Compound	Space group	Theory	Remark	Theoretical band gap [eV]	experiment
CuZn2	Cmcm	DFT-r2SCAN	-	0.00	-
LiTl2BiBr6	P2_1/c	r²SCAN+rVV10	-	3.18	-
A-site ordered spinel LiGaCr4O8	-	DFT-HSE06	-	4.41	-
Ba2Mg2SnSi	P4mm	DFT-HSE06	-	0.00	-
MnNpF6	Fm-3m	DFT-HSE06	-	3.64	-
ScCo2CP	Cmcm	DFT-HSE06	-	0.00	-
CaVBr4	C2/m	DFT-HSE06	-	4.09	-
K3Sc2PuS6	C2/m	DFT-HSE06	-	2.47	-
PdZr2Te4	C2/m	DFT-HSE06	-	0.00	-
KEuMnH6	F-43m	DFT-HSE06	-	1.90	-
DyHIBr	R3m	DFT-HSE06	4f levels left out	4.08	-
cubic spinel Zn2GeO4	Fd-3m	DFT-HSE06	-	3.47	Zn2GeO4 (R-3): band gap 4.68 eV
LaAmBr4	C2/c	DFT-HSE06	HSE06's gap comes out well under the semilocal one, so its electrons may have settled in another state	0.00	-
kesterite-type Cu2ZnGeTe4	-	DFT-HSE06	-	0.55	-
C18H20N2NiO4	P-1	r²SCAN+rVV10	-	1.81	-
K5AuO2Te	P4/mmm	DFT-HSE06	-	2.43	-
Ce2W2N5H	Amm2	DFT-HSE06	-	0.00	-
C33H34BLiN2O6	P1	DFT-HSE06	-	4.58	-
CaZnMn(AsO4)2(OH)·H2O	P1	DFT-HSE06	-	3.48	-
Rb2NbSCl5	I4mm	DFT-HSE06	-	2.89	-
Y(CO3)2	I-42d	DFT-HSE06	-	0.00	-
BiCuSe3	C2/m	DFT-HSE06	-	0.00	-
Sr2GdNbO6	P2_1/c	DFT-r2SCAN	-	3.57	-
Li2TlPSe4	I-42m	DFT-HSE06	-	2.04	-
C16H16Se2	P2_1/c	r²SCAN+rVV10	-	3.39	-
Li2MnS2	Ibam	DFT-HSE06	-	3.67	-
Y2Rh3PdIn2	P3m1	DFT-r2SCAN	-	0.00	-
Cs2NaSbF6	R-3m	DFT-HSE06	-	5.33	-
Ba2HfSe4	P2_1/m	DFT-HSE06	-	2.89	-
SrRu(BO3)2	R-3	DFT-HSE06	-	2.08	-
CdS2O3·2H2O	P21/c	DFT-HSE06	-	4.82	-
K2BaPuF8	I-4m2	DFT-HSE06	-	3.92	-